Computed values

TiCl4 adsorbed on the clean Ni(111) surface (coverage 1.20 × 10¹⁴ cm⁻², molecular state) was studied in rev-vdW-DF2 (remark: at best metastable, as a reacted form is lower in r2SCAN+rVV10), where its shortest bond from adsorbate Ti to surface Ni equals 2.11 Å.